According to RPBE on rescaled r2SCAN geometries, the bound vacancy–oxygen pair in Ag (space group Fm-3m) (remark: not checked against measurements) has a log₁₀ cv for 50% O trapping at 100 °C (cv in vacancies per host atom) of -5.5, a log₁₀ cv for 50% O trapping at 400 °C (cv in vacancies per host atom) of -3.6 and a log₁₀ cv for 50% O trapping at 800 °C (cv in vacancies per host atom) of -2.8.

According to r²SCAN, the V_Ta–O complex in Ta2N (space group P-31m) (remark: not checked against measurements) has a log₁₀ cv for 50% O trapping at 100 °C (cv in vacancies per host atom) of -21.5, a log₁₀ cv for 50% O trapping at 400 °C (cv in vacancies per host atom) of -12.2 and a log₁₀ cv for 50% O trapping at 800 °C (cv in vacancies per host atom) of -7.9.

At the r²SCAN level, the V_Al–O complex in NiAl (space group Pm-3m) (remark: not checked against measurements; the lone vacancy reconstructs, with one Ni atom moved from its own site to a site of Al) shows a log₁₀ cv for 50% O trapping at 100 °C (cv in vacancies per host atom) of -20.5, a log₁₀ cv for 50% O trapping at 400 °C (cv in vacancies per host atom) of -11.0 and a log₁₀ cv for 50% O trapping at 800 °C (cv in vacancies per host atom) of -6.6.

According to r2SCAN+rVV10 on rescaled r2SCAN geometries, O trapped at a vacancy in Cu (space group Fm-3m) (remark: not checked against measurements) has a log₁₀ cv for 50% O trapping at 100 °C (cv in vacancies per host atom) of -14.8, a log₁₀ cv for 50% O trapping at 400 °C (cv in vacancies per host atom) of -8.8 and a log₁₀ cv for 50% O trapping at 800 °C (cv in vacancies per host atom) of -6.0.

According to r2SCAN+rVV10 on rescaled r2SCAN geometries, the V_Si–O complex in Pd2Si (space group P-62m) (minimum-energy site among the crystallographically distinct Si positions) (remark: not checked against measurements) has a log₁₀ cv for 50% O trapping at 100 °C (cv in vacancies per host atom) of -10.2, a log₁₀ cv for 50% O trapping at 400 °C (cv in vacancies per host atom) of -5.8 and a log₁₀ cv for 50% O trapping at 800 °C (cv in vacancies per host atom) of -3.7.

According to r²SCAN, the V_C–O complex in WC (space group P-6m2) (remark: not checked against measurements) has a log₁₀ cv for 50% O trapping at 100 °C (cv in vacancies per host atom) of -91.5, a log₁₀ cv for 50% O trapping at 400 °C (cv in vacancies per host atom) of -51.1 and a log₁₀ cv for 50% O trapping at 800 °C (cv in vacancies per host atom) of -32.3.